Computed values

single Rh adatom at an Ru-substituted B-type step of Rh(111), with every second edge atom replaced by Ru / transition-state theory on r2SCAN+rVV10 with PBEsol's prefactor (remark: this method missed its lab check on barriers; the program warned about an electronic state; the slab's magnetism may be an artefact; the added element's arrangement is assumed) / k_edge per path for hopping along the step foot (T = 25 °C) 2.2 s⁻¹ / k_edge per path for hopping along the step foot (T = 100 °C) 550 s⁻¹ / k_edge per path for hopping along the step foot (T = 250 °C) 290000 s⁻¹ / k_edge per path for hopping along the step foot (T = 400 °C) 9.3e+06 s⁻¹